Simulation summary

Calculations on FeCo3 (Pm-3m) with r2SCAN yield an absolute ratio of negative- to positive-Grüneisen mode contributions to thermal expansion at room temperature, calculated with r²SCAN of 0.00 % and an orientationally averaged coefficient of linear thermal expansion α_L at room temperature from fully quasiharmonic r²SCAN calculations of 11.7 ppm/K.

With r2SCAN, we obtain for monoclinic NbGaO4 (C2/m) an absolute ratio of negative- to positive-Grüneisen mode contributions to thermal expansion at room temperature, calculated with r²SCAN of 17 %, an orientationally averaged coefficient of linear thermal expansion α_L at room temperature from fully quasiharmonic r²SCAN calculations of 4.0 ppm/K and a mean thermal pressure coefficient over 300–1000 K (r2SCAN) of 2.83 MPa/K.